compound  case  method  remark  result
a-La$_2$Hf$_2$O$_7$  reaction La-O + H2O → La-OH + H-O of one molecule with one La-O bond, one site picked for a low TS, d(La–O) = 2.42 Å, CN(attacked La) = 6 O, CN(leaving O) = 1 Hf + 2 La, angles to the bond at O = 104°, 131°  r2SCAN+rVV10  this method missed its lab check on reaction energies; a learned potential made the glass; other bonds change too; the search is unsure in glasses with a metal; the attacked bond doesn't fully break; the energy may include a settling of the glass  product-state energy with the free molecule plus empty glass as the zero of energy (negative = more stable) -1.33 eV
H-treated OSi2≡Si dangling bond near the interface of the Al$_2$O$_3$/SiO$_2$ bilayer on Si(001)  at a depth of 0.6 Å in Si, measured from interface 1 between its upper (001) face and SiO$_2$  r2SCAN meta-GGA  one site in one model; a lower structure may be missing; the same calculation in HSE06 missed its lab check  binding energy (positive = bound) relative to interstitial H located 6.5 Å into the Si, with the Fermi level at the Si valence band maximum 2.36 eV; energy gained on trapping H from an interstitial site 6.5 Å deep in the Si with E$_F$ at Si midgap 2.74 eV; binding energy E$_b$ vs. H_i located 6.5 Å into the Si (E$_F$ at the Si CBM, positive = bound) 2.67 eV
Al,Ti-codoped polar orthorhombic (Pca2_1) Hf$_{0.5}$Zr$_{0.5}$O$_2$ with Al on 6.25% and Ti on 3.12% of the cation sites and compensating vacancies on 1.56% of the O sites  relaxed lattice parameters and positions (zero stress), one Zr$_{15}$Hf$_{14}$Al$_2$TiO$_{63}$ SQS, no configurational averaging  HSE06 hybrid DFT  not checked against measurements  cell parameter a 5.260 angstrom; b-axis lattice parameter 5.010 angstrom; lattice constant c 5.056 angstrom
cluster of 3 Mg atoms on the 2×1-reconstructed Si(100) surface with one H adsorbed on each dimer atom  non-reacted adsorption configuration  r2SCAN+rVV10  this method missed its lab check  energy of the heaped or upright form relative to the flat-lying form 0.00 eV